Computed values

BEEF-vdW on rescaled rev-vdW-DF2 geometries run on Hf in place of one Si atom 0.4 Å below the Si-terminated ZrSi2(021) surface, axes c < a < b (remark: the same calculation in rev-vdW-DF2 missed its lab check on pure metals) finished: substitutional energy of Hf at the Si site (μ_Hf and μ_Si from the pure solids) = 1.59 eV, energy of segregation from the corresponding site 5.3 Å deep to this site (negative if favorable) = -0.63 eV
r2SCAN meta-GGA run on a-InGaZnO (In:Ga:Zn = 4:1:1), Ga atom (bonded to 4 O; 2.81 Å from the defect) at interstitial H (charge +1; as a hydroxyl; nearest metals In at 2.4 Å, In at 2.6 Å, In at 2.7 Å, Ga at 2.8 Å and Ga at 2.8 Å) (remark: not checked against measurements; a learned potential made the glass; includes a lasting rearrangement of the glass; without the cell's charged background, about 0.2 eV higher per unit of positive charge; with the core hole its sign may differ) finished: initial-state gallium 1s core-electron binding energy minus its mean value in the film without defects = -0.01 eV, Ga 1s binding energy shift without final-state effects, relative to the same atom in the absence of the defect = -0.09 eV
r2SCAN meta-GGA run on Hf at the coincidence interface of Mo(110) with bcc Ta(110), one solute atom per 0.63 nm², matched at 9:8 surface cells, rotated by 19.5°, Ta strained by 1.1% and 1.1% (remark: not checked against measurements; an idealized interface, with no sites tried inside the Ta; an atom of the conductor has entered the other material) finished: ΔE_seg (free surface) for a solute moving from a bulk Mo substitutional site onto the Mo fracture surface, negative if bound = -0.73 eV
r2SCAN+rVV10 run on hydroxylated bixbyite In2O3(111), with 3.4 bridging OH per nm², N atom (in C12H33HfN4; bonded to 2 C and Hf; N-C 1.45 to 1.46 Å, N-Hf 2.07 Å; one of 2 alike) of reacted Hf(NEtMe)4 (turned into C12H33HfN4 (with H from the slab, on O)), coverage 0.56 per nm² (remark: other products may be lower) finished: z coordinate relative to the highest non-hydrogen atom of the slab without adsorbate = 4.0 Å